According to r²SCAN+SOC, La2Zn2PSbO2 (P4mm) (+1.5% uniaxial strain along [100]) has a volume of 19.9 A^3/atom.

According to evGW0@r²SCAN, orthorhombic MgO3Si (Ibam, No. 72) ([001]–[010] shear strain: +2.25%) has a calculated lowest direct band-gap energy E_dir of 8.017 eV. As measured, unstrained MgO3Si (enstatite, Pbca) has a band gap of 8.8 eV (300 K, normal-incidence specular reflectance).

At the evGW0@r²SCAN level, rhombohedral AlInN2 (R3m, No. 160) (biaxial ε_∥ = +0.8%, (10-10) plane) shows a calculated E_gap of 1.81 eV. In experiments on Al0.5In0.5N (alloy, wurtzite, P63mc), the optical gap is 2.56 eV (film, sputtered on sapphire, degenerate n-type 10^20-10^21 cm-3, Burstein-Moss shifted).

According to PBEsol, tetragonal Cu2GaS4Sc (I-42m, No. 121) (with the lattice vectors of Cu2GaAlS4) has a calculated lowest direct band-gap energy E_dir of 1.244 eV.

At the PBEsol level, CaAuInGa (C2/m) shows a lowest optical-branch frequency at the BZ center (negative for an imaginary mode) of 64.00 cm^-1.

At the PBEsol level, monoclinic AsBa4BrClRh (P2/m, No. 10) (under uniaxial strain of +2% in the [010] direction) (remark: without LO-TO splitting) shows a highest-frequency Γ mode without LO–TO splitting of 150 cm^-1.

According to PBEsol, orthorhombic Fe3Ga2Ni3 (Fmmm, No. 69) (remark: doubtful: it relaxed to a cell whose proportions differ from the given one's by over 8%) has a volume of 11.4 A^3/atom.

At the AM05 level, hexagonal AsC2SbZr4 (P-6m2, No. 187) shows a ΔE_f of -0.97 eV per atom.

According to PBEsol, trigonal AlMo2N4Zr (P3m1, No. 156) has a mean density of states in a window of roughly ±0.2 eV centred on E_F of 0.434 states/eV per atom, an isotropic shear modulus μ (Hill approximation) of 47.91 GPa, an E_Hill of 133.5 GPa, an elastic stiffness coefficient c11 of 246.7 GPa, an elastic stiffness coefficient c12 of 141.2 GPa and an elastic stiffness coefficient c13 of 197.1 GPa.

At the PET-OMAD-S (machine-learned potential) level, cubic Bi2Mg6N (Fm-3m, No. 225) shows a ΔE_f of -0.36 eV per atom.

At the r²SCAN+D3(BJ)-ATM level, rhombohedral GaO3Sc (R32, No. 155) shows a low-frequency dielectric constant of 17.1.

At the optB86b-vdW level, tetragonal AgCd2GaO4 (I-42m, No. 121) shows a mean density of states in a window of roughly ±0.2 eV centred on E_F of 0.253 states/eV per atom.